{"formula": "CsRe2O6", "sg": "Cmmm", "xc": "DFT-r2SCAN", "shear modulus [GPa]": 54, "Young's modulus [GPa]": 136}
{"formula": "MgBe3Po2Te2", "sg": "Pmm2", "xc": "r2SCAN+rVV10", "shear modulus [GPa]": 26, "Young's modulus [GPa]": 68}
{"formula": "TiO(NO3)2", "sg": "C2/c", "xc": "r2SCAN+U+rVV10", "shear modulus [GPa]": 6, "Young's modulus [GPa]": 15}
{"formula": "Rb2BaAu4", "sg": "I-42d", "xc": "DFT-r2SCAN", "shear modulus [GPa]": 7, "Young's modulus [GPa]": 19}